Calculated properties

compound, system, method, remark, ¹⁷O isotropic hyperfine coupling constant [MHz], principal ¹⁷O hyperfine coupling constant of smallest magnitude [MHz], intermediate-magnitude principal component of the oxygen-17 hyperfine interaction [MHz], principal ¹⁷O hyperfine coupling constant of largest magnitude [MHz]
amorphous In-Ga-Zn oxide (In:Ga:Zn = 3:2:1), "O atom (neighbours Ga at 1.90 Å (which has 3 O), Ga at 1.90 Å (4 O), In at 2.18 Å (5 O), In at 2.53 Å (6 O); 3.23 Å from the defect) at an O vacancy holding one H (charge 0; as H on metal; the missing O was bonded to 1 Ga and 3 Zn; nearest metals Zn at 1.7 Å, Ga at 1.8 Å, Zn at 2.0 Å, In at 3.2 Å and Ga at 3.5 Å)", HSE06 on r2SCAN geometries, not checked against measurements; a learned potential made the glass; this form is never the stable one in HSE06, -35.5, -22.8, -23.1, -60.5
amorphous indium-zinc oxide (2:1 In:Zn), "O atom (neighbours In at 2.14 Å (which has 4 O), In at 2.16 Å (5 O), In at 2.24 Å (5 O), In at 2.43 Å (6 O); 3.0 Å from the defect) at an O vacancy (charge +1; the missing O was bonded to 3 In; nearest metals In at 1.8 Å, In at 2.3 Å, In at 3.4 Å, In at 3.6 Å and In at 3.7 Å)", r2SCAN, not checked against measurements; a learned potential made the glass; it may ionize in a larger cell; this form is never the stable one in HSE06, -60.1, -48.4, -48.6, -83.2